Computed values

CoAg6 in R-3m was studied in MACE-MPA-0 (machine-learned potential), where its Hill shear modulus equals 29.30 GPa, its Young's modulus (Voigt–Reuss–Hill average) equals 79.42 GPa, its c11 equals 149.3 GPa, its c12 equals 76.36 GPa, its c13 equals 56.13 GPa and its c33 equals 149.8 GPa.
TiRh3B in Pm-3m was studied in PBEsol, where its Hill shear modulus equals 107.6 GPa, its Young's modulus (Voigt–Reuss–Hill average) equals 281.1 GPa, its c11 equals 457.3 GPa, its c12 equals 133.9 GPa, its c44 equals 81.46 GPa and its VRH Poisson's ratio equals 0.306.
Within MACE-MPA-0 (machine-learned potential), MnCo2PdNi4 in Pmmm is found to have a Hill shear modulus of 93.47 GPa, a Young's modulus (Voigt–Reuss–Hill average) of 238.3 GPa, a VRH Poisson's ratio of 0.275, a polycrystalline P-wave velocity of 5.766 km s⁻¹, a transverse acoustic velocity vT in polycrystalline form of 3.214 km s⁻¹ and a Debye temperature from elastic constants of 468.1 K.
Within PET-OMat-S (machine-learned potential), Rb2Cu2HfTe4 in C2/m is found to have a Hill shear modulus of 15.20 GPa, a Young's modulus (Voigt–Reuss–Hill average) of 38.73 GPa, a VRH Poisson's ratio of 0.274, a polycrystalline P-wave velocity of 2.848 km s⁻¹, a transverse acoustic velocity vT in polycrystalline form of 1.589 km s⁻¹ and a Debye temperature from elastic constants of 169.1 K.
Within EAM (force field), Ni3Pt4Cu in P4/mmm is found to have a Hill shear modulus of 56.33 GPa, a Young's modulus (Voigt–Reuss–Hill average) of 155.1 GPa, a c11 of 296.6 GPa, a c12 of 150.2 GPa, a c13 of 191.1 GPa and a c33 of 234.7 GPa.
Within PET-OMat-S (machine-learned potential), Ti2Fe2Rh2InAl in P-4m2 is found to have a Hill shear modulus of 94.41 GPa, a Young's modulus (Voigt–Reuss–Hill average) of 240.4 GPa, a c11 of 301.9 GPa, a c12 of 109.2 GPa, a c13 of 119.7 GPa and a c33 of 289.7 GPa.
Within PBEsol, CuAgSb2N4 in I-4 is found to have a Hill shear modulus of 31.44 GPa, a Young's modulus (Voigt–Reuss–Hill average) of 87.41 GPa, a c11 of 149.8 GPa, a c12 of 123.9 GPa, a c13 of 119.0 GPa and a c33 of 174.2 GPa.
Y3Co2Zn in P4/mmm was studied in HSE06 (remark: doubtful), where its Hill shear modulus equals 43.96 GPa, its Young's modulus (Voigt–Reuss–Hill average) equals 107.2 GPa, its c11 equals 124.4 GPa, its c12 equals 26.50 GPa, its c13 equals 40.17 GPa and its c33 equals 109.2 GPa.
Nb5Ga3C in P6_3/mcm was studied in SevenNet-0 (machine-learned potential), where its Hill shear modulus equals 59.45 GPa, its Young's modulus (Voigt–Reuss–Hill average) equals 161.0 GPa, its c11 equals 275.5 GPa, its c12 equals 146.9 GPa, its c13 equals 139.3 GPa and its c33 equals 252.4 GPa.
Within PBEsol, SrHgS2O8 in R-3 is found to have a Hill shear modulus of 19.23 GPa, a Young's modulus (Voigt–Reuss–Hill average) of 52.21 GPa, a c11 of 100.5 GPa, a c12 of 55.31 GPa and a c13 of 46.12 GPa.
Within PET-OMat-S (machine-learned potential), FeCoPt in Pnma is found to have a Hill shear modulus of 104.8 GPa, a Young's modulus (Voigt–Reuss–Hill average) of 268.8 GPa, a VRH Poisson's ratio of 0.282, a polycrystalline P-wave velocity of 4.930 km s⁻¹, a transverse acoustic velocity vT in polycrystalline form of 2.717 km s⁻¹ and a Debye temperature from elastic constants of 392.9 K.
Y6Al2CN in P4/mmm was studied in SevenNet-0 (machine-learned potential), where its Hill shear modulus equals 34.04 GPa, its Young's modulus (Voigt–Reuss–Hill average) equals 88.39 GPa, its c11 equals 138.2 GPa, its c12 equals 42.32 GPa, its c13 equals 40.96 GPa and its c33 equals 133.0 GPa.
Zr2V3Mo2 in R-3m was studied in MACE-MPA-0 (machine-learned potential) (remark: doubtful: it relaxed to a cell whose proportions differ from the given one's by over 8%), where its Hill shear modulus equals 29.30 GPa, its Young's modulus (Voigt–Reuss–Hill average) equals 82.79 GPa, its c11 equals 216.2 GPa, its c12 equals 160.7 GPa, its c13 equals 127.3 GPa and its c33 equals 180.5 GPa.
Within MACE-MPA-0 (machine-learned potential), Al6PAs5 in R3 is found to have a Hill shear modulus of 34.94 GPa, a Young's modulus (Voigt–Reuss–Hill average) of 92.32 GPa, a c11 of 133.5 GPa, a c12 of 65.91 GPa, a c13 of 53.22 GPa and a c33 of 164.0 GPa.
CaAlBr6 in Fm-3m was studied in PET-MAD-S 1.6 (machine-learned potential), where its Hill shear modulus equals 8.67 GPa, its Young's modulus (Voigt–Reuss–Hill average) equals 23.27 GPa, its c11 equals 58.52 GPa, its c12 equals 7.43 GPa, its c44 equals 3.34 GPa and its VRH Poisson's ratio equals 0.342.
Within PET-OMAD-S (machine-learned potential), Sc6YGaN8 in C2 is found to have a Hill shear modulus of 134.1 GPa, a Young's modulus (Voigt–Reuss–Hill average) of 326.6 GPa, a VRH Poisson's ratio of 0.218, a polycrystalline P-wave velocity of 8.684 km s⁻¹, a transverse acoustic velocity vT in polycrystalline form of 5.214 km s⁻¹ and a Debye temperature from elastic constants of 763.5 K.
Within SevenNet-0 (machine-learned potential), YRh6Ge4 in P-6m2 is found to have a Hill shear modulus of 39.61 GPa, a Young's modulus (Voigt–Reuss–Hill average) of 110.5 GPa, a c11 of 225.3 GPa, a c12 of 151.6 GPa, a c13 of 152.7 GPa and a c33 of 205.9 GPa.
When KTaO3 (Pm-3m) is measured, the shear modulus is 124 GPa, the Young's modulus is 316 GPa, the C11 is 393.6 GPa, the C12 is 103 GPa (cubic, single crystal, 298 K) and the C44 is 109 GPa (cubic, single crystal, 298 K). KTaO3 in Pm-3m was studied in BLYP, where its Hill shear modulus equals 119.7 GPa, its Young's modulus (Voigt–Reuss–Hill average) equals 292.9 GPa, its c11 equals 392.0 GPa, its c12 equals 69.26 GPa and its c44 equals 97.83 GPa.
Ga5Bi2AsSb2 in I-4m2 was studied in PET-OMat-S (machine-learned potential), where its Hill shear modulus equals 25.80 GPa, its Young's modulus (Voigt–Reuss–Hill average) equals 63.98 GPa, its c11 equals 79.29 GPa, its c12 equals 15.05 GPa, its c13 equals 29.14 GPa and its c33 equals 63.54 GPa.
Within SevenNet-0 (machine-learned potential), Ba2SrCaP2O in Cmme is found to have a Hill shear modulus of 22.83 GPa, a Young's modulus (Voigt–Reuss–Hill average) of 59.23 GPa, a largest normal-mode wavenumber at the simulation cell's Brillouin-zone center of 382.9 cm^-1, a configurational energy (Immm ordering taken as zero) of -10.11 meV atom⁻¹, a VRH Poisson's ratio of 0.297 and a polycrystalline P-wave velocity of 4.359 km s⁻¹.
Within PET-OMat-S (machine-learned potential), Os4Ni5 in I4/mmm is found to have a Hill shear modulus of 120.8 GPa, a Young's modulus (Voigt–Reuss–Hill average) of 314.5 GPa, a c11 of 448.4 GPa, a c12 of 121.1 GPa, a c13 of 209.2 GPa and a c33 of 415.5 GPa.
TaNbMn in Imma was studied in SevenNet-l3i5 (machine-learned potential), where its Hill shear modulus equals 46.55 GPa, its Young's modulus (Voigt–Reuss–Hill average) equals 130.1 GPa, its VRH Poisson's ratio equals 0.397, its polycrystalline P-wave velocity equals 4.912 km s⁻¹, its transverse acoustic velocity vT in polycrystalline form equals 2.027 km s⁻¹ and its Debye temperature from elastic constants equals 270.6 K.
Within SevenNet-0 (machine-learned potential), BiGaCl6 in R-3 is found to have a Hill shear modulus of 13.09 GPa, a Young's modulus (Voigt–Reuss–Hill average) of 30.86 GPa, a c11 of 32.15 GPa, a c12 of 1.23 GPa, a c13 of 10.86 GPa and a c33 of 37.69 GPa.
UCu2Si2 in P4/nmm was studied in PET-OMat-S (machine-learned potential), where its Hill shear modulus equals 53.63 GPa, its Young's modulus (Voigt–Reuss–Hill average) equals 140.1 GPa, its c11 equals 180.9 GPa, its c12 equals 81.06 GPa, its c13 equals 97.45 GPa and its c33 equals 168.8 GPa.
LaGdO3 in P2/c was studied in SevenNet-0 (machine-learned potential), where its Hill shear modulus equals 36.48 GPa, its Young's modulus (Voigt–Reuss–Hill average) equals 99.10 GPa, its VRH Poisson's ratio equals 0.358, its polycrystalline P-wave velocity equals 4.735 km s⁻¹, its transverse acoustic velocity vT in polycrystalline form equals 2.225 km s⁻¹ and its Debye temperature from elastic constants equals 299.0 K.
IrAgNi2Al4 in R-3m was studied in PET-OMat-S (machine-learned potential), where its Hill shear modulus equals 57.23 GPa, its Young's modulus (Voigt–Reuss–Hill average) equals 152.8 GPa, its c11 equals 253.6 GPa, its c12 equals 118.5 GPa, its c13 equals 98.36 GPa and its c33 equals 250.8 GPa.
HgGa4As4S in R3m was studied in PET-OMat-S (machine-learned potential), where its Hill shear modulus equals 32.73 GPa, its Young's modulus (Voigt–Reuss–Hill average) equals 82.25 GPa, its c11 equals 102.3 GPa, its c12 equals 32.10 GPa, its c13 equals 29.33 GPa and its c33 equals 121.8 GPa.
Fe4Sb5O13 in P-1 was studied in MACE-MPA-0 (machine-learned potential) (remark: not the ground state), where its Hill shear modulus equals 21.99 GPa, its Young's modulus (Voigt–Reuss–Hill average) equals 54.40 GPa, its VRH Poisson's ratio equals 0.237, its polycrystalline P-wave velocity equals 3.563 km s⁻¹, its transverse acoustic velocity vT in polycrystalline form equals 2.092 km s⁻¹ and its Debye temperature from elastic constants equals 276.1 K.
Within SevenNet-0 (machine-learned potential), NaTi2Cl6 in P-31m is found to have a Hill shear modulus of 3.55 GPa, a Young's modulus (Voigt–Reuss–Hill average) of 9.96 GPa, a c11 of 25.30 GPa, a c12 of 18.65 GPa, a c13 of 12.16 GPa and a c33 of 22.44 GPa.
Li2SiWO6 in R-3 (R-3-ordered, unlike-pair fraction 100%) was studied in MACE-MPA-0 (machine-learned potential), where its Hill shear modulus equals 24.12 GPa, its Young's modulus (Voigt–Reuss–Hill average) equals 63.19 GPa, its largest normal-mode wavenumber at the simulation cell's Brillouin-zone center equals 785.3 cm^-1, its configurational energy (R3 ordering taken as zero) equals -2.723 meV atom⁻¹ and its VRH Poisson's ratio equals 0.310.
ZnInAsS in R3m (lattice parameters set to CdInAsS values) was studied in PBEsol, where its Hill shear modulus equals 23.63 GPa, its Young's modulus (Voigt–Reuss–Hill average) equals 58.41 GPa, its c11 equals 68.11 GPa, its c12 equals 24.01 GPa, its c13 equals 15.52 GPa and its c33 equals 85.50 GPa.
Within PBEsol, SiGe2 in C222_1 is found to have a Hill shear modulus of 51.45 GPa, a Young's modulus (Voigt–Reuss–Hill average) of 122.4 GPa, a VRH Poisson's ratio of 0.190, an empirically estimated Vickers hardness of 7.770 GPa and a polycrystalline P-wave velocity of 5.225 km s⁻¹.